Simulation summary

According to r2SCAN+D3(BJ), V3TaO10 (P-4m2) (remark: doubtful) has a lattice constant c of 4.172 Å. At the TM level, HfIr3 (Pm-3m) shows a density of states within about 0.4 eV of the Fermi level of 0.721 states/eV per atom. According to DFT (PBEsol), Ta_Nb in FeCr3Nb2 (R-3m) (1/8 substitution) has a substitution energy of -0.2 eV. According to MACE-MPA-0 (machine-learned potential), Ag2V3 (I4/mmm) (remark: doubtful: it relaxed to a cell whose proportions differ from the given one's by over 8%) has a shear modulus (Hill average) of 29.48 GPa, a Young's modulus (Hill average) of 81.10 GPa, an elastic constant C11 of 159.5 GPa, an elastic constant C12 of 87.72 GPa, an elastic constant C13 of 100.8 GPa and an elastic constant C33 of 106.9 GPa. According to rev-vdW-DF2, the (001) surface of ZnInGa (C2/m) (11.9 Å film) (remark: doubtful) has a density of states within about 0.2 eV of the Fermi level of 0.365 states/eV per atom. At the PET-MAD-S 1.6 (machine-learned potential) level, I_S (site 1 of 2) in Sc8As3SeS4 (R-3m) (1/8 substitution) shows a substitution energy of 3.4 eV. According to PET-MAD-S 1.6 (machine-learned potential), neutral v_Te (site 4 of 6) in Zn3Cd2MgTe6 (Pm) (supercell size: 24 atoms, reference: pure elements) has a formation energy of 2.9 eV. According to HSEsol, ordered BaSe0.5Te0.5 (Pmmn) has a computed smallest direct gap of 2.345 eV.